First-principles data

| Compound | Symmetry | Method | Result |
|---|---|---|---|
| IrNi3Sc2Sn4 | P-4m2 | DFT-r2SCAN | electrons per atom (filled shells, Sn 5s) 1.4; band centre from the Fermi level (filled shells, Sn 5s) -8.18 eV; electrons per atom (filled shells, Sn 5p) 3.0; band centre from the Fermi level (filled shells, Sn 5p) -3.57 eV |
| Co3Ga3Ni2 | Pm | DFT-r2SCAN | electrons per atom (filled shells, Co 3d) 7.8; band centre from the Fermi level (filled shells, Co 3d) -2.72 eV; electrons per atom (filled shells, Ni 3d) 8.9; band centre from the Fermi level (filled shells, Ni 3d) -2.28 eV; electrons per atom (filled shells, Ga 4s) 1.2; band centre from the Fermi level (filled shells, Ga 4s) -7.81 eV |
| Fe14GeZn | Cmmm | DFT-r2SCAN | electrons per atom (filled shells, Ge 4p) 3.5; band centre from the Fermi level (filled shells, Ge 4p) -4.54 eV |
| C14H15N5S | P-1 | r²SCAN+rVV10 | electrons per atom (filled shells, C 2p) 2.8; band centre from the valence band top (filled shells, C 2p) -5.53 eV; electrons per atom (filled shells, H 1s) 0.7; band centre from the valence band top (filled shells, H 1s) -5.88 eV; electrons per atom (filled shells, N 2p) 3.2; band centre from the valence band top (filled shells, N 2p) -4.79 eV |
| As2Bi3La6Te | C2/m | r²SCAN+rVV10 | electrons per atom (filled shells, La 5d) 2.0; electrons per atom (filled shells, La 4f) 0.2; band centre from the Fermi level (filled shells, La 4f) -1.78 eV; electrons per atom (filled shells, Bi 6s) 1.6; band centre from the Fermi level (filled shells, Bi 6s) -10.54 eV; electrons per atom (filled shells, Bi 6p) 3.7 |
| BiLaSb | Cmce | r²SCAN+rVV10 | electrons per atom (filled shells, La 5d) 2.1; electrons per atom (filled shells, La 4f) 0.2; band centre from the Fermi level (filled shells, La 4f) -1.12 eV; electrons per atom (filled shells, Bi 6s) 1.7; band centre from the Fermi level (filled shells, Bi 6s) -10.66 eV; electrons per atom (filled shells, Bi 6p) 3.2 |
| AuBaLaO3 | Cmcm | DFT-r2SCAN | electrons per atom (filled shells, Au 5d) 9.3; band centre from the valence band top (filled shells, Au 5d) -3.13 eV; electrons per atom (filled shells, O 2p) 5.0; band centre from the valence band top (filled shells, O 2p) -1.84 eV |
| CCoCuSc2 | P4/mmm | DFT-r2SCAN | electrons per atom (filled shells, Sc 3d) 1.9; band centre from the Fermi level (filled shells, Sc 3d) -2.27 eV; electrons per atom (filled shells, Co 3d) 7.7; band centre from the Fermi level (filled shells, Co 3d) -2.34 eV; electrons per atom (filled shells, Cu 3d) 9.7; band centre from the Fermi level (filled shells, Cu 3d) -2.96 eV |
| Co6La12Sn | Im-3 | DFT-r2SCAN | electrons per atom (filled shells, La 5d) 2.3; band centre from the Fermi level (filled shells, La 5d) -1.52 eV; electrons per atom (filled shells, La 4f) 0.2; band centre from the Fermi level (filled shells, La 4f) -1.18 eV; electrons per atom (filled shells, Co 3d) 7.9; band centre from the Fermi level (filled shells, Co 3d) -1.69 eV |
| C7H5LaO7S | P-1 | r²SCAN+rVV10 | electrons per atom (filled shells, C 2p) 2.6; band centre from the valence band top (filled shells, C 2p) -5.06 eV; electrons per atom (filled shells, O 2p) 4.8; band centre from the valence band top (filled shells, O 2p) -3.95 eV; electrons per atom (filled shells, S 3p) 1.4; band centre from the valence band top (filled shells, S 3p) -7.51 eV |
| F8KNpRb2 | I-4m2 | r²SCAN+U | electrons per atom (filled shells, Np 5f) 3.3; band centre from the valence band top (filled shells, Np 5f) -1.35 eV; electrons per atom (filled shells, F 2p) 5.5; band centre from the valence band top (filled shells, F 2p) -2.24 eV |
| C7H5FN3S4 | P-421m | r²SCAN+rVV10 | electrons per atom (filled shells, C 2p) 2.4; band centre from the valence band top (filled shells, C 2p) -6.96 eV; electrons per atom (filled shells, H 1s) 0.6; band centre from the valence band top (filled shells, H 1s) -6.43 eV; electrons per atom (filled shells, N 2p) 3.2; band centre from the valence band top (filled shells, N 2p) -5.62 eV |
| C12H13N7O3 | P-1 | r²SCAN+rVV10 | electrons per atom (filled shells, C 2p) 2.5; band centre from the valence band top (filled shells, C 2p) -5.80 eV; electrons per atom (filled shells, H 1s) 0.6; band centre from the valence band top (filled shells, H 1s) -6.26 eV; electrons per atom (filled shells, O 2p) 4.7; band centre from the valence band top (filled shells, O 2p) -3.32 eV |
| As4MgMn3Ru3 | P-6m2 | DFT-r2SCAN | electrons per atom (filled shells, As 4p) 3.8; band centre from the Fermi level (filled shells, As 4p) -4.74 eV |
| NiSb2U | P4/nmm | DFT-r2SCAN | electrons per atom (filled shells, U 6d) 2.9; electrons per atom (filled shells, U 5f) 3.0; band centre from the Fermi level (filled shells, U 5f) -0.93 eV; electrons per atom (filled shells, Ni 3d) 8.9; band centre from the Fermi level (filled shells, Ni 3d) -1.90 eV; electrons per atom (filled shells, Sb 5s) 1.5 |
| Mn5N4O | Immm | DFT-r2SCAN | electrons per atom (filled shells, Mn 3d) 5.2; band centre from the Fermi level (filled shells, Mn 3d) -3.76 eV; electrons per atom (filled shells, O 2p) 5.2; band centre from the Fermi level (filled shells, O 2p) -5.89 eV; electrons per atom (filled shells, N 2p) 4.4; band centre from the Fermi level (filled shells, N 2p) -4.96 eV |